Computed values

Ta2CrMn8Al [P3m1], neutral Mn vacancy (next to 6 Mn), 36-atom cell, from the pure elements | r²SCAN (remark: doubtful) | formation energy 2.81 eV
Sc2ZrAl5 [I4/mmm], neutral Zr interstitial, 32-atom cell, from the pure elements | LDA (remark: doubtful: it includes the strain energy of another functional's geometry) | formation energy 1.69 eV
SnSSe [P63mc], neutral selenium self-interstitial, 24-atom supercell, referenced to the pure elements | rVV10 (remark: doubtful) | formation energy 1.22 eV
cesium potassium zinc arsenide (CsKZn2As2) [P-3m1], neutral zinc vacancy, 24-atom supercell, referenced to the pure elements | PET-OMAD-S+D3(BJ) (machine-learned potential) | formation energy 1.88 eV